Simulation summary

Q: What does rVV10 give for La2GaSbTe6 in Cm (remark: without LO-TO splitting)?
A: The ω_max(Γ) is 206 cm⁻¹.

Q: What does MS-B86bl give for Y2CrN in R-3m (+1.5% biaxial strain in the (0001) plane)?
A: The net magnetic moment μ is 0.81 μ_B/atom.

Task: estimate the r²SCAN+rVV10 result for NbTiMoS6 in P3m1.
Answer: E_f -1.25 eV atom⁻¹

Task: estimate the HSE06 result for Ag3SbTe3 in R3c.
Answer: theoretical minimum direct band gap 1.606 eV and reciprocal of the direction-averaged inverse hole effective mass 0.459 m_0

Q: What does r2SCAN give for Sc2SnSe4 in C2/m?
A: The average nearest-neighbor distance at the 6-coordinate Sc site is 2.728 Å.

Q: What does rVV10 give for TaNb2S2Se4 in P3m1 (remark: without LO-TO splitting)?
A: The ω_max(Γ) is 354 cm⁻¹.

Q: What does r2SCAN give for LaAg2Al2 in I4/mmm (keeping the LaAg2Sn2 lattice)?
A: The average nearest-neighbor distance is 2.911 Å and the average nearest-neighbor distance at the 5-coordinate Al site is 2.772 Å.

Q: What does r2SCAN give for ScAlN2 in R-3m (ε_[11-20] = -1.6%, uniaxial)?
A: The strain energy is 3.451 meV atom⁻¹ and the axial stress under uniaxial loading (tensile positive) is -6.918 GPa.